Calculations on Zn3Sb deposited on a-HfO2 with DFT (r2SCAN) (remark: a learned potential made the glass; this method failed a lab check: effective work function on HfO₂) yield a metal gate effective work function of 3.96 eV.

Calculations on a CaZnF4(001) (I4_1/a)/Sr3BiN(100) (Pm-3m) heterostructure with r2SCAN+rVV10 with HSE06 band edges yield a valence band step from the substrate to the film of -7.34 eV and a conduction band step from the substrate to the film of -0.240 eV.

With r2SCAN+rVV10, we obtain for Ti2AlC(0001) (P6_3/mmc)/AuSn(0001) (P6_3/mmc) an ideal work of separation of 3.52 J m⁻², a shortest interatomic distance across the interface of 2.67 angstrom and a work function of the film minus that of the substrate of 0.0345 eV.

With r2SCAN+rVV10 with HSE06 band edges, we obtain for F-43m GaP(100) on I-42d CaGeN2(001) a valence band step from the substrate to the film of 1.13 eV and a conduction band step from the substrate to the film of -0.669 eV.